r²SCAN run on Zn4SeS3 [P-43m], Ag on Zn's site, an ordered alloy finished: nearest-neighbour Ag–S distance, charge state 0 = 2.46 Å, silver displacement from the lattice site in the 0 charge state = 0.10 Å, nearest-neighbour Ag–S distance, charge state -1 = 2.49 Å, silver displacement from the lattice site in the -1 charge state = 0.13 Å
HSE06 run on stibnite Sb2S3 [Pnma], Ag-for-Sb substitution, substitutional on Wyckoff letter c (multiplicity 4), sulfur coordination number 6, mean neighbour distance 2.84 Å finished: nearest-neighbour Ag–S distance, charge state -2 = 2.57 Å, silver displacement from the lattice site in the -2 charge state = 0.63 Å, nearest-neighbour Ag–S distance, charge state -4 = 2.46 Å, silver displacement from the lattice site in the -4 charge state = 1.15 Å